Simulation summary

Task: estimate the r2SCAN+rVV10 result for trigonal B2O6W [P-3].
Answer: D_calc 5.03 g/cc, E_compound − E_competing phases 111 meV/atom and cohesive energy (E_coh) 6.59 eV per atom

Q: What does r2SCAN+rVV10 give for monoclinic AuBr2F [C2/m]?
A: The D_calc is 5.41 g/cc, the E_compound − E_competing phases is 105 meV/atom and the cohesive energy (E_coh) is 2.33 eV per atom.

Q: What does r2SCAN+rVV10 give for cotunnite-type S2Th?
A: The D_calc is 7.33 g/cc, the E_compound − E_competing phases is -129 meV/atom and the cohesive energy (E_coh) is 6.50 eV per atom.
Experimentally, S2Th (Pnma) has a density of 7.3 g/cm³ (pycnometry) and a cohesive energy of 6.15 eV per atom (heats of formation).

Task: estimate the r²SCAN result for Ca3IrC4 [C2/m] (no spin).
Answer: D_calc 4.64 g/cc, cohesive energy (E_coh) 5.77 eV per atom and DOS at the Fermi level 0.24 per eV per atom